Computed values

PBEsol on HSE06 geometries gives the Si_Zr–N_O complex in monoclinic ZrO₂ (charge +2, spin 1/2, on the O site with 3 Zr at a mean 2.09 Å, about C1 symmetry, nucleus: Zr with 7 O at 2.04 to 2.33 Å, 4.4 Å from the atom with the most spin) a quadrupole interaction constant eQV_zz/h for zirconium-91 of -33.2 MHz and a Voronoi spin population of the atom of 0.005 electrons. r²SCAN ΔSCF on r²SCAN+rVV10 geometries gives a surface Hf atom (bonded to 7 O and H; 3.7 Å below the adsorbate-free surface's top heavy atom) beside intact adsorbed AlHMe2 on amorphous HfO₂ surface with OH at an areal density of 6.7 nm⁻² (surface concentration Γ = 0.84 nm⁻²) (remark: its lab check passed, but had no case like this; one small patch, and a learned potential made the glass; less sure for a transition metal in a compound) a Hf 4f7/2 relative binding energy (substrate line set to zero) of 0.33 eV, an initial-state term of ΔE_B(Hf 4f7/2) relative to the substrate line of 0.41 eV and a final-state component of the Hf 4f7/2 CLS (referenced to the substrate line) of -0.08 eV. r²SCAN with semicore states gives a Ga atom (bonded to 5 O at 1.87 to 2.10 Å) in amorphous phase of In-Ga-Zn-O with 1:4:1 cation stoichiometry (no defects, quench #5) (remark: such values missed their lab check; a learned potential made the glass) a C_Q(⁷¹Ga) of 16.8 MHz. HSE06 ΔSCF on r²SCAN+rVV10 geometries gives a C atom (bonded to 3 H and N; C-N 1.45 Å; one of 3 alike) of intact adsorbed Hf(NEtMe)4 on α-cristobalite-type SiO₂(101) with a surface fluorine concentration of 4.9 × 10¹⁸ atoms m⁻² (surface concentration Γ = 0.61 nm⁻²) (remark: its lab check passed, but had no case like this) a C 1s BE (vs. E_vac of the adsorbate-free surface, one-point calibration to experiment) of 291.21 eV.